We ran r²SCAN on Li1 Mg1 Na1 Se4 Zr1 [P2/m] (-1.5% uniaxial strain along [100], other dimensions held) and found that its computed band gap is 0.81 eV. When As1 B2 Sb1 [Cm] is calculated with GLLB-SC, the hole mass (harmonic mean over directions) is 0.287 m_e. When C2H4N2S2 [P21/c] (at 1 GPa) is calculated with rVV10, the volume is 11.4 Å³ per atom. When Hf5 Mo4 [P-3m1] is calculated with r²SCAN, the density of states within about 0.2 eV of the Fermi level is 1.020 states/eV per atom, the shear modulus (Hill average) is 53.04 GPa, the Young's modulus (Hill average) is 142.2 GPa, the elastic constant C11 is 219.0 GPa, the elastic constant C12 is 112.4 GPa and the elastic constant C13 is 107.7 GPa. We ran HSE06+D3(BJ) on C10H6N4O4 [Fmmm] (at 1 GPa) and found that its computed smallest direct gap is 3.036 eV. We ran HISS on Al2 C2 Cr1 Ta3 [P3m1] (+3% biaxial strain in the (0001) plane) and found that its density of states within about 0.2 eV of the Fermi level is 0.203 states/eV per atom, its energy relative to the unstrained cell is 18.69 meV/atom and its mean in-plane stress, positive in tension is 7.849 GPa. We ran GGA-PBEsol on Co2 Fe2 Ga1 Ir2 Si1 [P-4m2] and found that its volume is 12.2 Å³ per atom. When S4 Te4 Ti3 V1 [P3m1] (on the lattice of VSn3S4Te4) is calculated with r²SCAN+rVV10, the magnetic moment is 0.10 μB per atom. When F2 H1 Li1 [R-3m] (+4.5% biaxial strain in the (11-20) plane) is calculated with GGA-PBEsol, the lowest optical phonon at the zone centre (negative if imaginary) is 133.4 cm⁻¹, the mean electronic relative permittivity is 1.914 and the long-wavelength refractive index (mean over directions) is 1.383. In experiments on unstrained F2 H1 Li1 (R-3m), the refractive index is 1.408 (at 589 nm, greatest principal value). When MgCd2Zn3Te6 [Cm] (-1.5% biaxial strain in the (010) plane) is calculated with GGA-PBEsol, the volume is 30.4 Å³ per atom. When Ge1 Hf1 O4 [Cm] is calculated with GGA-PBEsol (remark: doubtful: two programs disagree under PBEsol), the electron effective mass is 0.50 electron masses. We ran HSE06+D3 on C7H6N2 [P21] and found that its shortest distance from N to its first shell of neighbours is 1.025 Å and its longest distance from N to its first shell of neighbours is 1.346 Å. When Cl1 P1 Se1 [P21/m] is calculated with r²SCAN+D3(BJ) (remark: doubtful: it relaxed to a cell whose proportions differ from the given one's by over 8%; without LO-TO splitting), the highest zone-center phonon is 399 cm⁻¹. When As2 Ba1 Cu4 [R-3m] (-1.6% biaxial strain in the (0001) plane) is calculated with HSE, the density of states within about 0.2 eV of the Fermi level is 0.155 states/eV per atom. We ran HSE on La1 Ru2 Si2 Sr1 [P4mm] and found that its computed band gap is 0.00 eV. When InBiSe2 [R3m] (R3m order with 40% unlike pairs) is calculated with r²SCAN, the lattice constant a is 4.189 Å, the lattice constant c is 23.95 Å, the density is 6.594 g/cm³ and the mean distance to the nearest neighbour is 2.955 Å.